Computed values

crystal, space group, system, functional, result
BeCr2O7, I-4, -, r2SCAN+U, mass per unit volume 1.71 g/cm³; energy relative to competing phases 73 meV per atom
Sr2Fe2O5, Pmmm, -, r²SCAN, mass per unit volume 5.34 g/cm³; atomization energy per atom 5.34 eV per atom; electronic DOS g(E_F) 0.144 per eV per atom
Si4H, P2/m, -, GGA-PBE, net spin moment 0.00 μB per atom
Fe5Ir3, Im-3m, -, r²SCAN, calculated energy band gap 0.00 eV
BAsO3, R3, -, r²SCAN, energy relative to competing phases 32 meV per atom
Mn2TaMoO6, R3, transition: Curie, r2SCAN+U fit to orders, mean-field T_C from exchange constants fitted to the energies of magnetic configurations 311 K; θ_CW (fit to energies of magnetic configurations) -303 K; spin-wave bandwidth from exchange constants fitted to magnetic orderings 82 meV; spin-wave stiffness constant from a fit to the energies of magnetic configurations 106 meV Å²
tetragonal Na3SbS4, P-421c, -, an optimally tuned hybrid (PBE-based), tuned short-range exact-exchange admixture 31.9 %; spatial spread of the Wannier orbital on which the hybrid functional is tuned 1.94 Å²
Rb3Li2CrTe4, P21/m, -, r²SCAN, net spin moment 0.30 μB per atom